compound; symmetry; functional; result
A15 V3Ge; -; r²SCAN; "V 3d partial density of states at the Fermi level per eV per V atom 1.56; Ge 4s partial density of states at the Fermi level per eV per Ge atom 0.016; Ge 4p partial density of states at the Fermi level per eV per Ge atom 0.18"
triclinic ordered TiGe0.125Si0.875; #2; r²SCAN; "silicon 3p occupation number per atom 3.0; barycentre of the filled part of the Si 3p band referenced to the Fermi energy -3.97 eV"